DFT results

RbTlTaSBr5 in #44
functional: PBEsol
energy of mixing from Tl2TaSBr5 and Rb2TaSBr5 in the I4mm structure: 1.713 meV/atom